Calculated properties

Compound	Space group	System	Theory	Remark	Result
Al4SbAs3	P-43m	CB electrons	HSE06 + SOC	-	absolute Seebeck coefficient S(T = 900 K) at doping level N = 1e+18 cm⁻³ -447 uV/K; absolute Seebeck coefficient S(T = 900 K) at doping level N = 1e+19 cm⁻³ -256 uV/K; absolute Seebeck coefficient S(T = 900 K) at doping level N = 1e+20 cm⁻³ -104 uV/K
Sr2TaO3N	Cmcm	mobile holes (h⁺)	r2SCAN + SOC	-	absolute Seebeck coefficient S(T = 900 K) at doping level N = 1e+18 cm⁻³ 628 uV/K; absolute Seebeck coefficient S(T = 900 K) at doping level N = 1e+19 cm⁻³ 432 uV/K; absolute Seebeck coefficient S(T = 900 K) at doping level N = 1e+20 cm⁻³ 235 uV/K; absolute Seebeck coefficient S(T = 900 K) at doping level N = 1e+21 cm⁻³ 64 uV/K
Cu2HgSiTe3Se	Cm	CB electrons	r2SCAN + SOC	The undoped crystal's own electrons and holes change the coefficient by 10 μV/K or more up to 10¹⁸ per cm³ at 300 K, up to 10¹⁹ at 600 K and up to 10¹⁹ at 900 K, and the second set's often at heavier doping and lower temperature too. Those values hang on the gap, and on giving electrons and holes the same relaxation time. r2SCAN usually makes a gap too narrow. HSE06 gives these bands a gap of 0.59 eV	absolute Seebeck coefficient S(T = 900 K) at doping level N = 1e+18 cm⁻³ -71 uV/K; absolute Seebeck coefficient S(T = 900 K) at doping level N = 1e+19 cm⁻³ -110 uV/K; absolute Seebeck coefficient S(T = 900 K) at doping level N = 1e+20 cm⁻³ -123 uV/K
Zr3O3N2	Cm	CB electrons	HSE06 + SOC	-	absolute Seebeck coefficient S(T = 900 K) at doping level N = 1e+18 cm⁻³ -686 uV/K; absolute Seebeck coefficient S(T = 900 K) at doping level N = 1e+19 cm⁻³ -488 uV/K; absolute Seebeck coefficient S(T = 900 K) at doping level N = 1e+20 cm⁻³ -291 uV/K; absolute Seebeck coefficient S(T = 900 K) at doping level N = 1e+21 cm⁻³ -102 uV/K
Cs3HSe2O8	C2/m	mobile holes (h⁺)	HSE06 + SOC	The holes are so heavy that they may hop rather than move in bands, which the calculation assumes	absolute Seebeck coefficient S(T = 900 K) at doping level N = 1e+18 cm⁻³ 882 uV/K; absolute Seebeck coefficient S(T = 900 K) at doping level N = 1e+19 cm⁻³ 684 uV/K; absolute Seebeck coefficient S(T = 900 K) at doping level N = 1e+20 cm⁻³ 486 uV/K; absolute Seebeck coefficient S(T = 900 K) at doping level N = 1e+21 cm⁻³ 288 uV/K
orthorhombic potassium sulfocyanate	-	mobile holes (h⁺)	r2SCAN + SOC	-	absolute Seebeck coefficient S(T = 900 K) at doping level N = 1e+18 cm⁻³ 757 uV/K; absolute Seebeck coefficient S(T = 900 K) at doping level N = 1e+19 cm⁻³ 558 uV/K; absolute Seebeck coefficient S(T = 900 K) at doping level N = 1e+20 cm⁻³ 361 uV/K; absolute Seebeck coefficient S(T = 900 K) at doping level N = 1e+21 cm⁻³ 168 uV/K
SrTiSi2O7	Cmcm	mobile holes (h⁺)	r2SCAN + SOC	-	absolute Seebeck coefficient S(T = 900 K) at doping level N = 1e+18 cm⁻³ 752 uV/K; absolute Seebeck coefficient S(T = 900 K) at doping level N = 1e+19 cm⁻³ 553 uV/K; absolute Seebeck coefficient S(T = 900 K) at doping level N = 1e+20 cm⁻³ 355 uV/K; absolute Seebeck coefficient S(T = 900 K) at doping level N = 1e+21 cm⁻³ 158 uV/K
AgBiMo2O8	I-4m2	CB electrons	r2SCAN + SOC	-	absolute Seebeck coefficient S(T = 900 K) at doping level N = 1e+18 cm⁻³ -759 uV/K; absolute Seebeck coefficient S(T = 900 K) at doping level N = 1e+19 cm⁻³ -561 uV/K; absolute Seebeck coefficient S(T = 900 K) at doping level N = 1e+20 cm⁻³ -363 uV/K; absolute Seebeck coefficient S(T = 900 K) at doping level N = 1e+21 cm⁻³ -167 uV/K
LaCO	C2/m	mobile holes (h⁺)	r2SCAN + SOC	-	absolute Seebeck coefficient S(T = 900 K) at doping level N = 1e+18 cm⁻³ 795 uV/K; absolute Seebeck coefficient S(T = 900 K) at doping level N = 1e+19 cm⁻³ 597 uV/K; absolute Seebeck coefficient S(T = 900 K) at doping level N = 1e+20 cm⁻³ 399 uV/K; absolute Seebeck coefficient S(T = 900 K) at doping level N = 1e+21 cm⁻³ 205 uV/K
Y4C7	P21/c	CB electrons	HSE06 + SOC	-	absolute Seebeck coefficient S(T = 900 K) at doping level N = 1e+18 cm⁻³ -83 uV/K; absolute Seebeck coefficient S(T = 900 K) at doping level N = 1e+19 cm⁻³ -209 uV/K; absolute Seebeck coefficient S(T = 900 K) at doping level N = 1e+20 cm⁻³ -154 uV/K
Sr2AuN	Cmcm	holes	r2SCAN + SOC	The undoped crystal's own electrons and holes change the coefficient by 10 μV/K or more up to 10²⁰ per cm³ at 300 K, up to 10²⁰ at 600 K and up to 10²¹ at 900 K, and the second set's often at heavier doping and lower temperature too. Those values, of which some even have their sign reversed, hang on the gap, and on giving electrons and holes the same relaxation time. r2SCAN can close a real gap. HSE06 gives these bands a gap of 0.05 eV	absolute Seebeck coefficient S(T = 900 K) at doping level N = 1e+18 cm⁻³ -49 uV/K; absolute Seebeck coefficient S(T = 900 K) at doping level N = 1e+19 cm⁻³ -48 uV/K; absolute Seebeck coefficient S(T = 900 K) at doping level N = 1e+20 cm⁻³ -32 uV/K; absolute Seebeck coefficient S(T = 900 K) at doping level N = 1e+21 cm⁻³ 57 uV/K
Zn3GaRhO6	R3m	holes	r2SCAN + SOC	The undoped crystal's own electrons and holes change the coefficient by 10 μV/K or more up to 10¹⁸ per cm³ at 600 K and up to 10¹⁹ at 900 K, and the second set's often at heavier doping and lower temperature too. Those values, of which some even have their sign reversed, hang on the gap, and on giving electrons and holes the same relaxation time. r2SCAN usually makes a gap too narrow. HSE06 gives these bands a gap of 2.30 eV; The holes are so heavy that they may hop rather than move in bands, which the calculation assumes	absolute Seebeck coefficient S(T = 900 K) at doping level N = 1e+18 cm⁻³ -322 uV/K; absolute Seebeck coefficient S(T = 900 K) at doping level N = 1e+19 cm⁻³ 474 uV/K; absolute Seebeck coefficient S(T = 900 K) at doping level N = 1e+20 cm⁻³ 390 uV/K; absolute Seebeck coefficient S(T = 900 K) at doping level N = 1e+21 cm⁻³ 186 uV/K
Sc2Rh5SiB2	P4/mbm	CB electrons	r2SCAN + SOC	The undoped crystal's own electrons and holes change the coefficient by 10 μV/K or more up to 10²¹ per cm³ at 300 K, up to 10²¹ at 600 K and up to 10²¹ at 900 K, and the second set's often at heavier doping and lower temperature too. Those values hang on the overlap, and on giving electrons and holes the same relaxation time. r2SCAN can close a real gap. HSE06 gives these bands no gap	absolute Seebeck coefficient S(T = 900 K) at doping level N = 1e+18 cm⁻³ -32 uV/K; absolute Seebeck coefficient S(T = 900 K) at doping level N = 1e+19 cm⁻³ -32 uV/K; absolute Seebeck coefficient S(T = 900 K) at doping level N = 1e+20 cm⁻³ -31 uV/K; absolute Seebeck coefficient S(T = 900 K) at doping level N = 1e+21 cm⁻³ -27 uV/K
antiperovskite Li3OBr	Pm-3m	electrons	HSE06 + SOC	-	absolute Seebeck coefficient S(T = 900 K) at doping level N = 1e+18 cm⁻³ -648 uV/K; absolute Seebeck coefficient S(T = 900 K) at doping level N = 1e+19 cm⁻³ -450 uV/K; absolute Seebeck coefficient S(T = 900 K) at doping level N = 1e+20 cm⁻³ -258 uV/K; absolute Seebeck coefficient S(T = 900 K) at doping level N = 1e+21 cm⁻³ -104 uV/K
orthorhombic zinc germanium dinitride	-	CB electrons	r2SCAN + SOC	-	absolute Seebeck coefficient S(T = 900 K) at doping level N = 1e+18 cm⁻³ -434 uV/K; absolute Seebeck coefficient S(T = 900 K) at doping level N = 1e+19 cm⁻³ -242 uV/K; absolute Seebeck coefficient S(T = 900 K) at doping level N = 1e+20 cm⁻³ -89 uV/K
CuHg2BS4	I-4	CB electrons	r2SCAN + SOC	The undoped crystal's own electrons and holes change the coefficient by 10 μV/K or more up to 10¹⁸ per cm³ at 600 K and up to 10¹⁹ at 900 K, and the second set's often at heavier doping and lower temperature too. Those values hang on the gap, and on giving electrons and holes the same relaxation time. r2SCAN usually makes a gap too narrow. HSE06 gives these bands a gap of 1.27 eV	absolute Seebeck coefficient S(T = 900 K) at doping level N = 1e+18 cm⁻³ -208 uV/K; absolute Seebeck coefficient S(T = 900 K) at doping level N = 1e+19 cm⁻³ -214 uV/K; absolute Seebeck coefficient S(T = 900 K) at doping level N = 1e+20 cm⁻³ -139 uV/K
BaAl2Te2Se2	Cccm	mobile holes (h⁺)	r2SCAN + SOC	-	absolute Seebeck coefficient S(T = 900 K) at doping level N = 1e+18 cm⁻³ 660 uV/K; absolute Seebeck coefficient S(T = 900 K) at doping level N = 1e+19 cm⁻³ 462 uV/K; absolute Seebeck coefficient S(T = 900 K) at doping level N = 1e+20 cm⁻³ 267 uV/K; absolute Seebeck coefficient S(T = 900 K) at doping level N = 1e+21 cm⁻³ 96 uV/K
ZnGaON	Pca21	CB electrons	r2SCAN + SOC	-	absolute Seebeck coefficient S(T = 900 K) at doping level N = 1e+18 cm⁻³ -429 uV/K; absolute Seebeck coefficient S(T = 900 K) at doping level N = 1e+19 cm⁻³ -238 uV/K; absolute Seebeck coefficient S(T = 900 K) at doping level N = 1e+20 cm⁻³ -88 uV/K
HoHO	F-43m	holes	HSE06	-	absolute Seebeck coefficient S(T = 900 K) at doping level N = 1e+18 cm⁻³ 877 uV/K; absolute Seebeck coefficient S(T = 900 K) at doping level N = 1e+19 cm⁻³ 679 uV/K; absolute Seebeck coefficient S(T = 900 K) at doping level N = 1e+20 cm⁻³ 480 uV/K; absolute Seebeck coefficient S(T = 900 K) at doping level N = 1e+21 cm⁻³ 282 uV/K
Lu2TiO5	Cmcm	CB electrons	r2SCAN + SOC	The electrons are so heavy that they may hop rather than move in bands, which the calculation assumes	absolute Seebeck coefficient S(T = 900 K) at doping level N = 1e+18 cm⁻³ -862 uV/K; absolute Seebeck coefficient S(T = 900 K) at doping level N = 1e+19 cm⁻³ -663 uV/K; absolute Seebeck coefficient S(T = 900 K) at doping level N = 1e+20 cm⁻³ -465 uV/K; absolute Seebeck coefficient S(T = 900 K) at doping level N = 1e+21 cm⁻³ -265 uV/K
Li4Ca(BO3)2	Pnnm	electrons	r2SCAN + SOC	-	absolute Seebeck coefficient S(T = 900 K) at doping level N = 1e+18 cm⁻³ -583 uV/K; absolute Seebeck coefficient S(T = 900 K) at doping level N = 1e+19 cm⁻³ -386 uV/K; absolute Seebeck coefficient S(T = 900 K) at doping level N = 1e+20 cm⁻³ -198 uV/K; absolute Seebeck coefficient S(T = 900 K) at doping level N = 1e+21 cm⁻³ -57 uV/K
Zn2GeSiP4	I-4	electrons	HSE06 + SOC	-	absolute Seebeck coefficient S(T = 900 K) at doping level N = 1e+18 cm⁻³ -641 uV/K; absolute Seebeck coefficient S(T = 900 K) at doping level N = 1e+19 cm⁻³ -444 uV/K; absolute Seebeck coefficient S(T = 900 K) at doping level N = 1e+20 cm⁻³ -257 uV/K; absolute Seebeck coefficient S(T = 900 K) at doping level N = 1e+21 cm⁻³ -119 uV/K
Pb3SnTe4	Pm-3m	mobile holes (h⁺)	HSE06 + SOC	-	absolute Seebeck coefficient S(T = 900 K) at doping level N = 1e+18 cm⁻³ -35 uV/K; absolute Seebeck coefficient S(T = 900 K) at doping level N = 1e+19 cm⁻³ -1 uV/K; absolute Seebeck coefficient S(T = 900 K) at doping level N = 1e+20 cm⁻³ 169 uV/K; absolute Seebeck coefficient S(T = 900 K) at doping level N = 1e+21 cm⁻³ 102 uV/K
ThZr2F12	C2/m	CB electrons	HSE06 + SOC	-	absolute Seebeck coefficient S(T = 900 K) at doping level N = 1e+18 cm⁻³ -744 uV/K; absolute Seebeck coefficient S(T = 900 K) at doping level N = 1e+19 cm⁻³ -546 uV/K; absolute Seebeck coefficient S(T = 900 K) at doping level N = 1e+20 cm⁻³ -347 uV/K; absolute Seebeck coefficient S(T = 900 K) at doping level N = 1e+21 cm⁻³ -150 uV/K
Bi2O2(SeO4)	Ccce	mobile holes (h⁺)	r2SCAN + SOC	-	absolute Seebeck coefficient S(T = 900 K) at doping level N = 1e+18 cm⁻³ 788 uV/K; absolute Seebeck coefficient S(T = 900 K) at doping level N = 1e+19 cm⁻³ 590 uV/K; absolute Seebeck coefficient S(T = 900 K) at doping level N = 1e+20 cm⁻³ 392 uV/K; absolute Seebeck coefficient S(T = 900 K) at doping level N = 1e+21 cm⁻³ 196 uV/K
Cs3AlGe2O7	C2/c	CB electrons	r2SCAN + SOC	-	absolute Seebeck coefficient S(T = 900 K) at doping level N = 1e+18 cm⁻³ -527 uV/K; absolute Seebeck coefficient S(T = 900 K) at doping level N = 1e+19 cm⁻³ -331 uV/K; absolute Seebeck coefficient S(T = 900 K) at doping level N = 1e+20 cm⁻³ -150 uV/K
Cs2Al2O(PO4)2	P-1	CB electrons	HSE06 + SOC	-	absolute Seebeck coefficient S(T = 900 K) at doping level N = 1e+18 cm⁻³ -536 uV/K; absolute Seebeck coefficient S(T = 900 K) at doping level N = 1e+19 cm⁻³ -339 uV/K; absolute Seebeck coefficient S(T = 900 K) at doping level N = 1e+20 cm⁻³ -157 uV/K
YBiSn2O7	Imma	mobile holes (h⁺)	HSE06 + SOC	-	absolute Seebeck coefficient S(T = 900 K) at doping level N = 1e+18 cm⁻³ 706 uV/K; absolute Seebeck coefficient S(T = 900 K) at doping level N = 1e+19 cm⁻³ 508 uV/K; absolute Seebeck coefficient S(T = 900 K) at doping level N = 1e+20 cm⁻³ 314 uV/K; absolute Seebeck coefficient S(T = 900 K) at doping level N = 1e+21 cm⁻³ 150 uV/K
tetragonal zircon BiVO4	I41/amd	electrons	r2SCAN + SOC	-	absolute Seebeck coefficient S(T = 900 K) at doping level N = 1e+18 cm⁻³ -776 uV/K; absolute Seebeck coefficient S(T = 900 K) at doping level N = 1e+19 cm⁻³ -577 uV/K; absolute Seebeck coefficient S(T = 900 K) at doping level N = 1e+20 cm⁻³ -378 uV/K; absolute Seebeck coefficient S(T = 900 K) at doping level N = 1e+21 cm⁻³ -178 uV/K
BaAu2SnS4	C2221	CB electrons	r2SCAN + SOC	The undoped crystal's own electrons and holes change the coefficient by 10 μV/K or more up to 10¹⁸ per cm³ at 900 K, and the second set's often at heavier doping and lower temperature too. Those values hang on the gap, and on giving electrons and holes the same relaxation time. r2SCAN usually makes a gap too narrow. HSE06 gives these bands a gap of 1.40 eV	absolute Seebeck coefficient S(T = 900 K) at doping level N = 1e+18 cm⁻³ -515 uV/K; absolute Seebeck coefficient S(T = 900 K) at doping level N = 1e+19 cm⁻³ -341 uV/K; absolute Seebeck coefficient S(T = 900 K) at doping level N = 1e+20 cm⁻³ -166 uV/K; absolute Seebeck coefficient S(T = 900 K) at doping level N = 1e+21 cm⁻³ -58 uV/K
HfTiS4	C2/m	mobile holes (h⁺)	HSE06 + SOC	-	absolute Seebeck coefficient S(T = 900 K) at doping level N = 1e+18 cm⁻³ 612 uV/K; absolute Seebeck coefficient S(T = 900 K) at doping level N = 1e+19 cm⁻³ 505 uV/K; absolute Seebeck coefficient S(T = 900 K) at doping level N = 1e+20 cm⁻³ 310 uV/K; absolute Seebeck coefficient S(T = 900 K) at doping level N = 1e+21 cm⁻³ 131 uV/K
SrMgH4	Cmc21	electrons	HSE06 + SOC	-	absolute Seebeck coefficient S(T = 900 K) at doping level N = 1e+18 cm⁻³ -728 uV/K; absolute Seebeck coefficient S(T = 900 K) at doping level N = 1e+19 cm⁻³ -530 uV/K; absolute Seebeck coefficient S(T = 900 K) at doping level N = 1e+20 cm⁻³ -334 uV/K; absolute Seebeck coefficient S(T = 900 K) at doping level N = 1e+21 cm⁻³ -158 uV/K